Ta5B6(010) grown on Ag(100) was studied in r²SCAN+rVV10, where its shortest interatomic distance across the interface equals 2.12 Å. cubic TaN(100) grown on Te(10-10) was studied in r²SCAN+rVV10 (remark: this method failed a lab check: work of separation), where its work of separation W_sep equals 1.90 J/m². Fm-3m HfC(100) on F-43m CuI(100), fit 2 was studied in r²SCAN+rVV10, where its shortest interatomic distance across the interface equals 1.93 Å and its interface dipole Δ equals -0.826 eV. MnPt(110) grown on ThO2(110) was studied in r²SCAN+rVV10, where its shortest interatomic distance across the interface equals 2.08 Å and its interface dipole Δ equals 2.44 eV. Cu(110) grown on Cu2ZnSiTe4(110) was studied in r²SCAN+rVV10, where its shortest interatomic distance across the interface equals 2.41 Å and its interface dipole Δ equals -0.641 eV. Within r²SCAN+rVV10 with HSE06 band edges, MoTeS/GaSe bilayer is found to have a CBO (top layer − the bottom layer) of -1.36 eV. Within r²SCAN+rVV10, Bi2Al4O9(100) grown on MoSe2(0001) is found to have a work of separation W_sep of 0.152 J/m², a shortest interatomic distance across the interface of 3.50 Å and an interface dipole Δ of 0.0620 eV. Within r²SCAN+rVV10 with HSE06 band edges, the IrO2(100)/rhombohedral Ga2O3(10-11) interface (remark: this method failed a lab check: a barrier's change between two metals on one substrate) is found to have a barrier height ΦBn of 1.88 eV and a barrier height ΦBp of 2.76 eV.